DFT results

We ran GW (G₀W₀@PBE) on rhombohedral Cs₂GeCl₃I₃ in R3m (+1.5% axial strain in the [0001] direction) and found that its computed smallest direct gap is 1.470 eV.